- NaCaVF₆ (P4₂nm), Ca 2p3/2 core-level photoemission: HSE06 binding energy relative to the valence band maximum 344.95 eV
- NaCaLaH6 (P3), at 300 K: r²SCAN phononic part of the thermal conductivity for heat flow along the crystallographic a axis 1.1 W m⁻¹ K⁻¹, lattice contribution to the b-axis thermal conductivity 1.1 W m⁻¹ K⁻¹, lattice thermal conductivity along the c axis 4.0 W m⁻¹ K⁻¹